Simulation summary

compound  space group  case  functional  result
RuCuO4  P21/c  (001) surface, 10.3 Å film  PBEsol  vacuum work function 5.89 eV
In2S4Te(100) surface  I4/m  14.5 Å film  PBEsol+D3(BJ)  electron affinity χ 4.67 eV
CuMg4O5  I4/mmm  -  SCAN+rVV10  DOS near EF (about ±0.4 eV) 0.101 states/eV per atom; near-EF spin polarization -91.74 %; largest single-site spin moment (m_max) 0.638 Bohr magnetons
Cu7PdPt4  P-3m1  -  HSE06  formation enthalpy -0.18 eV/atom